tetragonal PrFe2Si2 [I4/mmm] (compare: elements) was studied in LDA (remark: 4f moments left out), where its largest atomic magnetic moment in the local density approximation equals 0.00 μ_B.